First-principles data

[DFT-r2SCAN] Al₂InSc₃N₆ (P3̄m1, trigonal), neutral indium on the aluminum site, periodic cell with 48 atoms: average outward relaxation of the first-neighbor shell around the defect = 0.109 Å, largest host-atom relaxation distance = 0.110 Å
[DFT-PBEsol] B2 iron monoaluminide, vanadium substitutional on aluminum, on 1 of 16 sublattice sites: lattice constant a = 2.842 Å, ⟨d_NN⟩ (dopant site, 8-fold coordination) = 2.441 Å, ΔV_atom/V_atom = -0.366 %
[DFT-HSE06] Ga3AlP4 (P3m1): computed width of the largest electronic gap close to E_F = 2.140 eV, computed E_gap (HOMO-LUMO) = 2.140 eV
[DFT-r2SCAN] Ba₄SSe₃ (R3̄m, rhombohedral), neutral vacant selenium site (site 2 of 2), 32-atom simulation cell, with respect to the elemental phases: E_form = 5.09 eV
[DFT-HSE06] powellite (calcium molybdenum oxide), gallium substitutional on molybdenum, on 1 of 4 sublattice sites (remark: doubtful: it includes the strain energy of another functional's geometry): substitutional energy = 8.31 eV
[rev-vdW-DF2] Zn₇Pt₄Ca₃ (P1̄, triclinic), cadmium substitutional on zinc (next to 3 Pt and 5 Zn), on 1 of 14 sublattice sites (remark: doubtful: it includes the strain energy of another functional's geometry): substitutional energy = 0.29 eV
[HISS] GaPt₂La (P6₃/mmc, hexagonal): density of states within about 0.2 eV of the Fermi energy = 0.385 states/eV per atom
[DFT-r2SCAN] (101̄0) Zn₆Pt₃Sr₂ surface (P6̄2m, hexagonal), 6.7 Å slab: E_vac − E_F = 3.16 eV
[PET-OMAD-S (machine-learned potential)] Y2CuSe (Cmcm): G_Hill = 31.29 GPa, modulus of elasticity (Hill average) = 82.02 GPa, VRH Poisson's ratio = 0.311, isotropic aggregate V_P = 4.368 km/s, polycrystalline shear wave velocity = 2.289 km/s, Debye temperature from elastic constants = 270.9 K
[r²SCAN+rVV10] SnSr₄SiO₈ (F222, orthorhombic) (remark: doubtful: it includes the strain energy of another functional's geometry): mixing energy relative to Sr₂SiO₄ and Sr₂SnO₄ in the Fddd structure = 24.53 meV atom⁻¹
[PET-OMat-S (machine-learned potential)] Y2CoIn2 (C2/m): formation enthalpy = -0.39 eV/atom
[PBEsol+D3(BJ)] bismuth selenide bromide (BiSeBr) (P6₃mc, hexagonal), 2D slab, 4 ML (remark: doubtful): electron affinity χ = 5.71 eV